First-principles data

When an O atom (neighbours Ga at 1.90 Å (which has 4 O), Ga at 1.91 Å (4 O), Zn at 2.06 Å (4 O); 2.42 Å from the defect) at interstitial H (charge 0; as H on metal; nearest metals Zn at 1.6 Å, In at 2.0 Å, Zn at 2.5 Å, Zn at 2.7 Å and Ga at 3.0 Å) in amorphous form of InGaZnO4 is calculated with r2SCAN (remark: a learned potential made the glass; the structure isn't a minimum in HSE06; this form is never the stable one in HSE06), the contact hyperfine parameter for O-17 is -31.9 MHz, the smallest-magnitude principal value of the ¹⁷O hyperfine tensor is -10.8 MHz, the principal ¹⁷O HFCC (middle in magnitude) is -10.9 MHz and the ¹⁷O hyperfine principal value (largest in magnitude) is -73.9 MHz. When an O atom (neighbours Ga at 1.85 Å (which has 4 O), Zn at 1.95 Å (4 O), Zn at 1.97 Å (4 O); 4.94 Å from the defect) at an O vacancy holding one H (charge 0; as H on metal; the missing O was bonded to 4 Zn; nearest metals Zn at 1.7 Å, Zn at 2.0 Å, Zn at 2.3 Å, Zn at 2.7 Å and Zn at 3.2 Å) in amorphous Ga-Zn oxide (Ga:Zn = 1:2) is calculated with LAK on r²SCAN geometries (remark: not checked against measurements; a learned potential made the glass; it may ionize in a larger cell; this form is never the stable one in HSE06), the contact hyperfine parameter for O-17 is -73.6 MHz, the smallest-magnitude principal value of the ¹⁷O hyperfine tensor is -64.2 MHz, the principal ¹⁷O HFCC (middle in magnitude) is -65.0 MHz and the ¹⁷O hyperfine principal value (largest in magnitude) is -91.5 MHz. When an O atom (neighbours Zn at 1.93 Å (which has 4 O), Zn at 2.05 Å (4 O), In at 2.07 Å (4 O), Zn at 2.39 Å (5 O); 2.74 Å from the defect) at interstitial H (charge 0; as H on metal; nearest metals In at 2.2 Å, Ga at 2.7 Å, Ga at 2.9 Å, Zn at 3.0 Å and Zn at 3.0 Å) in amorphous indium gallium zinc oxide with an atomic ratio of In:Ga:Zn = 1:3:2 is calculated with LAK on r²SCAN geometries (remark: a learned potential made the glass; this form is never the stable one in HSE06), the contact hyperfine parameter for O-17 is -10.6 MHz, the smallest-magnitude principal value of the ¹⁷O hyperfine tensor is 1.4 MHz, the principal ¹⁷O HFCC (middle in magnitude) is 1.5 MHz and the ¹⁷O hyperfine principal value (largest in magnitude) is -34.6 MHz. We ran r2SCAN on an O atom (neighbours Ga at 1.82 Å (which has 3 O), Zn at 1.97 Å (5 O), In at 2.04 Å (5 O); 3.41 Å from the defect) at an O vacancy holding one H (charge 0; as H on metal; the missing O was bonded to 1 In, 2 Ga and 1 Zn; nearest metals Ga at 1.7 Å, Ga at 1.9 Å, Zn at 1.9 Å, In at 2.6 Å and Ga at 3.2 Å) in amorphous indium gallium zinc oxide with an atomic ratio of In:Ga:Zn = 1:3:6 (remark: not checked against measurements; a learned potential made the glass; this form is never the stable one in HSE06) and found that its contact hyperfine parameter for O-17 is -27.4 MHz, its smallest-magnitude principal value of the ¹⁷O hyperfine tensor is -15.4 MHz, its principal ¹⁷O HFCC (middle in magnitude) is -15.8 MHz and its ¹⁷O hyperfine principal value (largest in magnitude) is -51.0 MHz.